HISS run on OH-containing Ge_3≡Ge dangling-bond site near the HfO2/Ge(001) interface, at a depth of 0.6 Å in Ge, measured from interface 2 between its lower (001) face and HfO2 (remark: one site in one model; the site was built around H, so may be tight; a lower structure may be missing; the passivant also bonds to other atoms; not checked against measurements) finished: binding energy (positive if bound) relative to a free OH radical, charge -1 before and after = 2.67 eV